Formula  Symmetry  System  Theory  Remark  Result
MnPd2Al4  No. 166  fixed MnNi2Al4 cell  HSE06 hybrid DFT  -  density of states within about 0.2 eV of the Fermi level 0.234 states/eV per atom; spin polarisation near the Fermi level 21.49 %; largest spin moment on one atom 3.595 μB
InCuAl2O4  P-6m2  -  WC  doubtful: the gap is so narrow that the bands may be crossed or inverted  calculated smallest direct gap 0.042 eV